Computed values

Q: What does GGA-PBE give for TaW (Cmmm)?
A: The density of states at the Fermi level is 0.771 states/eV per atom, the mean Fermi velocity is 6.255 10⁵ m/s, the shear modulus (Hill average) is 73.03 GPa, the Young's modulus (Hill average) is 199.3 GPa, the Poisson's ratio (Hill average) is 0.364 and the longitudinal speed of sound in a polycrystal is 4.384 km/s.

Task: estimate the GGA-PBE result for Ni₆BGa₂ (P6̄2m).
Answer: density of states at the Fermi level 0.674 states/eV per atom

Task: estimate the GGA-PBE result for PbFeO2 (P4/mmm).
Answer: density of states at the Fermi level 1.136 states/eV per atom, mean Fermi velocity 1.601 10⁵ m/s, spin polarisation near the Fermi level -87.72 % and largest spin moment on one atom 3.382 μB

Q: What does GGA-PBEsol give for Rb₂MoPAs (Immm)?
A: The density of states at the Fermi level is 1.018 states/eV per atom.

Q: What does GGA-PBE give for MoP (P6₃/mmc) (-1.5% [11̄00] uniaxial strain) (remark: doubtful)?
A: The density of states at the Fermi level is 0.457 states/eV per atom.

Task: estimate the GGA-PBE result for Mn2FeCo (P4/mmm).
Answer: density of states at the Fermi level 0.815 states/eV per atom, mean Fermi velocity 2.585 10⁵ m/s, spin polarisation near the Fermi level 76.20 % and largest spin moment on one atom 2.369 μB

Task: estimate the GGA-PBEsol result for CaZrC4 (P-1) (+1.2% biaxial strain in the (001) plane).
Answer: density of states at the Fermi level 0.252 states/eV per atom, energy relative to the unstrained cell 1.433 meV/atom and mean in-plane stress, positive in tension 1.515 GPa

Q: What does revPBE give for TiTa (Cmmm) (ε = -2.4% along [100], all other strain components zero)?
A: The density of states at the Fermi level is 1.766 states/eV per atom, the mean Fermi velocity is 3.600 10⁵ m/s, the energy relative to the unstrained cell is 6.116 meV/atom and the uniaxial stress, positive in tension is -4.625 GPa.

Q: What does GGA-PBEsol give for NbSi₄C₅ (I4̄m2)?
A: The density of states at the Fermi level is 0.262 states/eV per atom.

Task: estimate the LDA result for Si₂GeC (P6₃mc) ((0001)-plane biaxial strain: +3%).
Answer: density of states at the Fermi level 0.177 states/eV per atom, energy relative to the unstrained cell 17.45 meV/atom and mean in-plane stress, positive in tension 6.326 GPa

Task: estimate the r²SCAN+rVV10 result for TaMoS₂Se₂ (P3m1).
Answer: density of states at the Fermi level 0.466 states/eV per atom

Q: What does GGA-PBEsol give for Hf₃Zr₂N₅ (C2/m) (-1.6% [001] uniaxial strain)?
A: The density of states at the Fermi level is 0.301 states/eV per atom.

Q: What does GGA-PBE give for V3Cu3Sn2 (P-6m2)?
A: The density of states at the Fermi level is 0.791 states/eV per atom.

Task: estimate the LDA result for WMn (Cmmm) (+3.38% shear strain between [100] and [001]).
Answer: density of states at the Fermi level 0.909 states/eV per atom, mean Fermi velocity 4.376 10⁵ m/s, spin polarisation near the Fermi level 39.06 %, largest spin moment on one atom 1.286 μB, energy relative to the unstrained cell 6.840 meV/atom and shear stress 4.861 GPa

Task: estimate the LAK result for Cs₂HgBiF₆ (Fm3̄m) (pressure: 3 GPa).
Answer: density of states at the Fermi level 0.366 states/eV per atom

Task: estimate the optB88-vdW result for HfCo₂ (Fd3̄m).
Answer: density of states at the Fermi level 1.397 states/eV per atom, spin polarisation near the Fermi level 15.79 % and largest spin moment on one atom 0.245 μB

Task: estimate the r²SCAN result for WTiCN (P-3m1).
Answer: density of states at the Fermi level 0.670 states/eV per atom

Q: What does LDA give for HfTiN₂ (Pmmn) (pressure: 3 GPa)?
A: The density of states at the Fermi level is 0.295 states/eV per atom.

Task: estimate the GGA-PBE result for SnMoSe2S2 (P3m1).
Answer: density of states at the Fermi level 0.255 states/eV per atom

Task: estimate the GGA-PBEsol result for SrCuNiAs2 (I-4m2).
Answer: density of states at the Fermi level 0.381 states/eV per atom

Q: What does RPBE+D3 give for InBi (Pmmn) ((001)-plane biaxial strain: -2%)?
A: The density of states at the Fermi level is 0.434 states/eV per atom.

Q: What does GGA-PBE give for bcc Mo?
A: The density of states at the Fermi level is 0.603 states/eV per atom, the mean Fermi velocity is 7.964 10⁵ m/s, the shear modulus (Hill average) is 120.5 GPa, the Young's modulus (Hill average) is 313.1 GPa, the elastic constant C11 is 464.0 GPa and the elastic constant C12 is 157.5 GPa.
In the lab, it shows a shear modulus of 116 GPa (bcc), a Young's modulus of 331 GPa (298 K), a C11 of 459 GPa (single crystal, 298 K) and a C12 of 172.4 GPa (bcc, single crystal, 298 K).

Q: What does r²SCAN give for Ti₂SiGe (Pmmm) (pressure: 10 GPa) (remark: doubtful)?
A: The density of states at the Fermi level is 0.463 states/eV per atom.

Task: estimate the r²SCAN result for Mn₆AuGaC₂ (P4/mmm).
Answer: density of states at the Fermi level 0.432 states/eV per atom, spin polarisation near the Fermi level -22.90 % and largest spin moment on one atom 3.013 μB